DFT results

## SiGeO4 [Cmmm]
PBEsol0 results
calculated E_gap: 5.82 eV